Calculated properties

At the r²SCAN level, monoclinic Mg₂AgAu₂ (C2/m) shows a field gradient Vzz (Au) of 3.56 ×10²¹ V/m², a field gradient's asymmetry (Au) of 0.75, a quadrupole coupling size (Au) of 47.0 MHz and a highest NQR line (Au) of 25.6 MHz. At the r²SCAN level, tetragonal Mn₂Fe₂NiIrAl₂ (P4̄m2) shows a field gradient Vzz (Ir) of -4.39 ×10²¹ V/m², a field gradient's asymmetry (Ir) of 0.84, a quadrupole coupling size (Ir) of 86.7 MHz and a highest NQR line (Ir) of 48.2 MHz. According to r²SCAN, rhombohedral Ca₂Pt₃Al (R3̄m) has a field gradient Vzz (Pt) of -26.0 ×10²¹ V/m² and a field gradient's asymmetry (Pt) of 0.88. At the r²SCAN level, orthorhombic GdOs₂B₂ (Fddd) shows a field gradient Vzz (Os) of 32.1 ×10²¹ V/m² and a field gradient's asymmetry (Os) of 0.65. At the r²SCAN level, Fe2Pt (C2/m) shows a field gradient Vzz (Pt) of -3.70 ×10²¹ V/m² and a field gradient's asymmetry (Pt) of 0.73. At the r²SCAN level, Sr2Mg3Au2 (C2/m) shows a field gradient Vzz (Au) of 15.5 ×10²¹ V/m² and a field gradient's asymmetry (Au) of 0.49. At the r²SCAN level, tetragonal Sr₂Au₂In (P4/mbm) shows a field gradient Vzz (Au) of 26.3 ×10²¹ V/m² and a field gradient's asymmetry (Au) of 0.38. At the r2SCAN+rVV10 level, Hg2GeS4 (I-42m) shows a field gradient Vzz (Hg) of -0.73 ×10²¹ V/m², a field gradient's asymmetry (Hg) of 0.00, a quadrupole coupling size (Hg) of 6.79 MHz and a highest NQR line (Hg) of 3.40 MHz. At the r2SCAN+rVV10 level, orthorhombic HgGeSe (Pmn2₁) shows a field gradient Vzz (Hg) of 3.60 ×10²¹ V/m², a field gradient's asymmetry (Hg) of 0.69, a quadrupole coupling size (Hg) of 33.7 MHz and a highest NQR line (Hg) of 18.2 MHz. According to r²SCAN, orthorhombic V₁₂IrSi₃ (Pmmm) has a field gradient Vzz (Ir) of -5.38 ×10²¹ V/m², a field gradient's asymmetry (Ir) of 0.84, a quadrupole coupling size (Ir) of 106 MHz and a highest NQR line (Ir) of 59.0 MHz. At the r²SCAN level, tetragonal ScHfNb (P4/nmm) shows a field gradient Vzz (Sc) of 0.73 ×10²¹ V/m², a field gradient's asymmetry (Sc) of 0.00, a quadrupole coupling size (Sc) of 3.89 MHz and a highest NQR line (Sc) of 0.834 MHz. At the r²SCAN level, orthorhombic Pt₆AuZn₅ (Immm) shows a field gradient Vzz (Au) of -8.05 ×10²¹ V/m², a field gradient's asymmetry (Au) of 0.12, a quadrupole coupling size (Au) of 107 MHz and a highest NQR line (Au) of 53.4 MHz.